* ZrSiO4 (space group I41/amd), B substituting for O: HSE shortest B–O separation, defect charge +5 1.47 angstrom, off-centre displacement of the B atom at charge +5 1.87 angstrom, shortest B–O separation, defect charge +3 1.47 angstrom, off-centre displacement of the B atom at charge +3 1.84 angstrom, shortest B–O separation, defect charge +2 1.49 angstrom, off-centre displacement of the B atom at charge +2 1.49 angstrom